Within G0W0 from r2SCAN, orthorhombic NaTaO3 (space group Pnma) (against: water) is found to have a calculated electronic energy gap E_g in the G0W0 approximation of 4.62 eV. Experiment gives it a band gap of 4.0 eV (perovskite, powder, solid-state synthesis at 850 °C).

ZnBe₃Se₄ (space group R3m, rhombohedral) was studied in G0W0 from r2SCAN, where its calculated electronic energy gap E_g in the G0W0 approximation equals 3.70 eV.